First-principles data

Formula  Space group  System  Functional  Specific surface energy [J/m²]
scandium nickel silicide (Sc2Ni6Si)  P-3m1, no. 164  (0001)-oriented surface, film thickness 10.6 Å  PET-OMat-S (machine-learned potential)  1.53
intermetallic V5Ir (010)  Cmmm, no. 65  film thickness 12.5 Å  PET-MAD-S 1.6 (machine-learned potential)  3.27